Computed values

r²SCAN gives CrFe5 (Cmmm) an ε2^inter(0.5 eV) of 58, an ε2^inter(0.75 eV) of 57, an ε2^inter(1 eV) of 49, an ε2^inter(1.25 eV) of 39, an ε2^inter(1.5 eV) of 34 and an ε2^inter(2 eV) of 29. r²SCAN+rVV10 gives AuSn3Sb2 (Immm) a Vzz(Sb) of -13.7 ×10²¹ V/m², a Sb-site field-gradient asymmetry parameter of 0.86, a magnitude of the Sb quadrupole coupling constant of 180 MHz and a highest zero-field quadrupole resonance frequency of the Sb nuclei of 48.7 MHz. r²SCAN+U gives CeCd2MnO6 (P21/c) a n(Mn 3d) per atom summed over filled states of 4.7, a manganese 3d band centre (filled states only, valence band top at zero) of -3.67 eV, a n(O 2p) per atom summed over filled states of 4.9 and an oxygen 2p band centre (filled states only, valence band top at zero) of -2.10 eV. r²SCAN gives Y8P3NSe3 (R-3m, rhombohedral) a Vzz(Se) of 2.63 ×10²¹ V/m² and a Se-site field-gradient asymmetry parameter of 0.05. r²SCAN+U predicts that FeHfF6 (P-1, triclinic) has a ΔE_hull of 15 meV/atom, a mass density of 4.75 g/cm^3 and a DFT+SOC formation energy of -3.493 eV/atom. r²SCAN+U+rVV10 shifted to the HSE06 gap gives NaTiBr4 (P2/m, monoclinic) a direct absorption onset at α = 1 μm⁻¹ of 2.91 eV, a calculated blueshift of the absorption onset from the bandgap of 0.10 eV, a direct absorption onset at α = 10 μm⁻¹ of 3.76 eV, a coefficient of direct absorption for 589 nm light of 0.00 per μm and an ideal solar cell efficiency for a 0.5 μm thick absorber with direct absorption only of 3.3 %. r²SCAN gives Th(SeO3)(SeO4) (P21/c, monoclinic) a m*_DOS (electrons) of 7.4 m_e, a CB effective density of states at 300 K of 5.1e+20 cm^-3, an energy separation to the next conduction band of 0.00 eV, an effective mass of holes of 12 m_e, a hole DOS mass mdh of 12 m_e and a valence-band effective DOS at 300 K of 1.1e+21 cm^-3. r²SCAN+rVV10 gives Sr2SeS (R-3m, rhombohedral) a Vzz(S) of -0.52 ×10²¹ V/m², a S-site field-gradient asymmetry parameter of 0.00, a magnitude of the S quadrupole coupling constant of 0.869 MHz and a highest zero-field quadrupole resonance frequency of the S nuclei of 0.435 MHz. r²SCAN gives Hf3NbRh2 (P4/mmm, tetragonal) a plasma energy ħω_p of 4.57 eV, a √⟨v_F²⟩ of 4.76 ×10⁵ m/s, a λ × ρ0 of 11.8 ×10⁻¹⁶ Ω m², a minimum plasma energy ħω_p of 2.40 eV, a maximum Drude plasma frequency of 5.33 eV and a best-axis ρλ of 8.69 ×10⁻¹⁶ Ω m². r²SCAN+rVV10 gives ScTe (Fm-3m, cubic) a Sc-3d N(EF) per eV per Sc atom of 1.27, a Te-5s N(EF) per eV per Te atom of 0.007 and a Te-5p N(EF) per eV per Te atom of 0.066. r²SCAN predicts that NdNi2P2 (I4/mmm) has an average interband dielectric loss factor ε″ over the 800–2500 nm band of 27. r²SCAN predicts that NaAuS4O14 (P21/c, monoclinic) has a modulus of rigidity (G) of 9.7 GPa, a Young's modulus of 24.5 GPa, a Poisson coefficient of 0.26, a mass density of 3.22 g/cm^3, a hydrostatic bulk modulus of 15.5 GPa and an elastic anisotropy index Aᵁ of 2.1. r²SCAN predicts that ScNi6Ge4 (P-6m2) has a nearest-neighbour bond length d(Ni–Ge) of 2.29 Å and a nearest-neighbour bond length d(Sc–Ge) of 2.85 Å. r²SCAN predicts that CaLa3S4 (Cmmm) has a nearest-neighbour bond length d(Ca–S) of 2.86 Å and a nearest-neighbour bond length d(La–S) of 2.92 Å. r²SCAN predicts that GaRh2O6 (P42/mnm, tetragonal) has a ⟨q_Bader⟩(Ga) of 2.04 e, a ⟨q_Bader⟩(Rh) of 1.78 e and a ⟨q_Bader⟩(O) of -0.94 e. r²SCAN predicts that Ti2RhAuAl2 (P-6m2, hexagonal) has a n(Al 3p) per atom summed over filled states of 2.5 and a DOS-weighted average of E − EF over occupied Al 3p states of -3.32 eV. r²SCAN+rVV10 predicts that CsFeP2S7 (C2, monoclinic) has a ΔE_hull of 6 meV/atom, an E_coh per atom of 3.72 eV/atom and a mass density of 2.88 g/cm^3. r²SCAN+rVV10 predicts that BiScS2 (C2/c, monoclinic) (remark: metallic, and in good metals electrons carry most of the heat) has a K/μ of 3.38, a longitudinal acoustic velocity of 4.18 km s⁻¹, a transverse sound velocity of 1.92 km s⁻¹, an average sound speed v_avg of 2.17 km s⁻¹, a Debye temperature θD of 222 K and a lower limit of lattice thermal conductivity of 0.53 W/(m·K). r²SCAN gives LaScRu (P4/nmm) an ε2^inter(3 eV) of 18 and an ε2^inter(5 eV) of 9.1. r²SCAN gives CaFeIrC2 (Cm) a modulus of rigidity (G) of 41.8 GPa, a Young's modulus of 111 GPa, a Poisson coefficient of 0.32, a mass density of 7.69 g/cm^3, a hydrostatic bulk modulus of 88.7 GPa and an elastic anisotropy index Aᵁ of 6.8. r²SCAN+rVV10 gives CsGeNbS5 (P-1, triclinic) a ΔE_hull of 10 meV/atom, an E_coh per atom of 4.37 eV/atom and a mass density of 3.65 g/cm^3. r²SCAN predicts that AgZn4Al (C2/c, monoclinic) has an ε2^inter(0.5 eV) of 49, an ε2^inter(0.75 eV) of 38, an ε2^inter(1 eV) of 39, an ε2^inter(1.25 eV) of 43, an ε2^inter(1.5 eV) of 41 and an ε2^inter(2 eV) of 39. r²SCAN+rVV10 shifted to the HSE06 gap gives C11H9ClN2O2 (P-1, triclinic) a long-wavelength refractive index of 1.82, a high-frequency dielectric constant of 3.31, a RI at 589 nm of 1.88, a static electronic birefringence of 0.542, a birefringence at 589 nm of 0.633 and an Abbe number Vd of 17. r²SCAN predicts that Y6Zn5In (Immm, orthorhombic) has a n(Y 4d) per atom summed over filled states of 2.4, a DOS-weighted average of E − EF over occupied Y 4d states of -1.75 eV, a n(Zn 3d) per atom summed over filled states of 9.9, a DOS-weighted average of E − EF over occupied Zn 3d states of -7.18 eV, a n(In 5s) per atom summed over filled states of 1.2 and a DOS-weighted average of E − EF over occupied In 5s states of -5.86 eV.